First-principles data

We ran vdW-DF2 on (hexafluoroacetylacetonato)(vinyltrimethylsilane)copper adsorbed on bare Cu(111) (molecular adsorbate, areal density 0.67 nm⁻²) (remark: partly dissociated, with a bond stretched by over 18%) and found that its shortest Cu(ads)–Cu(surf) bond is 2.56 Å. When Cu(acac)2 adsorbed on Al-terminated θ-CuAl2(001) (acac: acetylacetonate) is calculated with rev-vdW-DF2 (remark: a bond is so stretched that an adsorbate may be little more than its pieces), the shortest adsorbate-surface Cu-Cu bond length is 2.41 Å, the minimum bond length from adsorbed-species copper to surface aluminum is 2.46 Å, the minimum bond length from adsorbed-species carbon to surface aluminum is 2.10 Å, the minimum bond length from adsorbed-species oxygen to surface aluminum is 1.80 Å, the d_max(C-C) within the adsorbate is 1.52 Å and the length of the longest C-O bond within the adsorbed species is 1.52 Å.